First-principles data

| compound | system | theory | Si-Ge Wiberg bond order (bond to the leaving group) | intrinsic atomic orbital charge on the central Si [e] | intrinsic atomic orbital charge on the leaving Ge [e] |
|---|---|---|---|---|---|
| the second transition state in the aqueous oxidation of the Si-Ge bond of SiH3-GeH3 (a cluster model of SiGe) by H2O2 with NH3 | 3 further explicit waters, etchant at 1 mol/L, its parts already together, multistep oxidation; at this point: Ge-O forms, Si-Ge breaks, O-O breaks and H transfer | ωB97M-V/SMD//B3LYP-D4 | 0.62 | 0.74 | 0.05 |